Calculated properties

crystal	case	theory	remark	overall barrier including desorption (largest rise from any state to a later one) [eV]
hydroxylated α-cristobalite SiO2(101) surface with a single-silanol density of 4.9 OH/nm²	etch step (*O)3Si(CH3) + F(g) → (*O)3Si(CH2•) + HF(g) (F• taking H), A = 1.63 nm² per surface cell	ωB97M-V//r2SCAN+rVV10 with a CCSD(T) cluster correction	this method missed its lab check on barriers; no saddle was found; semilocal DFT tends to lower or remove radicals' barriers	0.51